crystal, case, theory, remark, result
Si(100) (2×1) reconstructed surface with every dimer atom capped by one H, "reaction Si-H* + Hf(MeCp)2Me2 → Si-Me* + HfH(MeCp)2Me (Hf(MeCp)2Me2 = dimethylbis(methylcyclopentadienyl)hafnium), supercell area of 1.18 nm²", rev-vdW-DF2//r²SCAN+rVV10, not checked against measurements, ΔEr for forming the adsorbed products from the non-interacting reactants -0.65 eV; energy of the separated products relative to the separated reactants -0.18 eV; product desorption energy 0.47 eV
amorphous SiO2 with 4.1 OH/nm², "reaction O-H* + O-AlMe(OiPr)* → (O)2Al(OiPr)* + CH4 (later ligand exchange; following O-H* + AlMe2(OiPr) → O-AlMe(OiPr)* + CH4; the grafted Al is bonded to one O and one OH of the surface), surface supercell of 1.45 nm²", rev-vdW-DF2//r²SCAN+rVV10, not checked against measurements; one patch of a glass that a learned potential made, "ΔE_rxn (separated products) -0.03 eV; best-site reaction energy, products separated -0.14 eV"
bare Ru(0001) slab, "reaction nPrCOOH → C4H7O2* + H* (by O-H scission; nPrCOOH = butanoic acid), supercell area of 1.01 nm²", RPBE//r²SCAN+rVV10, not checked against measurements, "ΔE_rxn (separated reactants → adsorbed products, surface annealed) -0.83 eV"
*HCOOH → *HCOO + *H on Mo(110) predosed with chlorine to 8.9 atoms nm⁻², A = 1.12 nm², r²SCAN+rVV10//rev-vdW-DF2, "not checked against measurements; the layer rearranges into a higher form than its reference, and a lower one may exist", reaction energy for separately adsorbed reactants and products -0.59 eV
a-Si3N4 with 4.3 NH2/nm² and 4.3 NH/nm², "etch step (*N)2SiF2 + H2O(g) → (*N)SiF2(OH) + *NH (H2O breaking the Si-N back bond; once the site has reacted with 1 HF), central Si with r(Si–F) = 1.59, 1.60 Å and r(Si–N) = 1.72, 1.73 Å before reaction, scissile bond 1.72 Å, A_cell = 1.16 nm²", rev-vdW-DF2//r²SCAN+rVV10, "not checked against measurements; its edge-sharing tetrahedra may be unusually reactive; one patch of a glass that a learned potential made; one site of one small amorphous model; the surface is metastable, as it has a lower form", reaction energy from separated reactants to product -0.32 eV
bare W(110) slab, "reaction Ta(NMe2)5 → Ta(NMe2)4* + NMe2* (Ta(NMe2)5 = pentakis(dimethylamido)tantalum) at a full inhibitor layer of butanethiol (bound by BuSH → C4H9* + S* + ½ H2; 2.7 per nm²), supercell area of 1.48 nm²", r²SCAN+rVV10, "not checked against measurements; a product has no bond to the surface, and might desorb; the inhibitors move aside, over an unknown barrier", ΔEr for forming the adsorbed products from the non-interacting reactants 0.14 eV
the reaction C2H2* → 2 CH* on Cu(111), -, rev-vdW-DF2, not checked against measurements, reaction energy for separately adsorbed reactants and products 1.83 eV
clean TiN(100) surface, "reaction [C6H6N]* + Ru(PhEt)(Et-chd) → [C6H6N]Ru(PhEt)* + Et-chd (Ru(PhEt)(Et-chd) = (1-ethyl-1,4-cyclohexadiene)(ethylbenzene)ruthenium) at a full inhibitor layer of aniline (bound by aniline → C6H6N* + ½ H2; 4.5 per nm²), less one molecule per cell,, supercell area of 1.78 nm²", rev-vdW-DF2//r²SCAN+rVV10, not checked against measurements, ΔEr for forming the adsorbed products from the non-interacting reactants 0.86 eV; energy of the separated products relative to the separated reactants 1.38 eV
bare Ir(111), "reaction RuO4 → RuO3* + O*, 1.02 nm² cell", RPBE//r²SCAN+rVV10, not checked against measurements, ΔEr for forming the adsorbed products from the non-interacting reactants -1.26 eV